First-principles data

Crystal	Case	Method	Remark	Depth coordinate of the projectile at time 1.3 fs [Å]	Depth coordinate of the projectile at time 11.6 fs [Å]	Depth coordinate of the projectile at time 22.3 fs [Å]	Depth coordinate of the projectile at time 33.3 fs [Å]	Depth coordinate of the projectile at time 45.8 fs [Å]	Depth coordinate of the projectile at time 48.8 fs [Å]
(2×1)-reconstructed silicon (100) surface with one bromine atom bonded to each dimer atom	one impact of a neutral 25 eV Xe atom, at normal incidence onto a 0 K slab, aimed 0.1 Å from the highest Si, flight line 0.77 Å from Br (2.1 Å above the top) and 0.10 Å from Si (at the top), depth below the top host atom, heights above it negative	r2SCAN molecular dynamics	one trajectory, not a mean	-6.27	-5.65	-5.00	-4.35	-3.72	-3.60